Computed values

Formula & Symmetry & System & Theory & Remark & Average band velocity magnitude at E$_{F}$ [10⁵ m/s] \\
\hline
BaC2 & I4/mmm & on the lattice of CaC2 & DFT (PBEsol) & - & 3.229 \\
InBi & Pmmn, No. 59 & biaxially strained by -2% in the (001) plane & r²SCAN+D4 & doubtful & 11.01 \\
BaPCl & I4mm, No. 107 & same cell size and shape as CaPCl & optB88-vdW & - & 2.428 \\
ordered SnS$_{0.5}$Te$_{0.5}$ & Pm, No. 6 & same cell size and shape as Ge$_{2}$STe & DFT-LDA & doubtful & 4.524 \\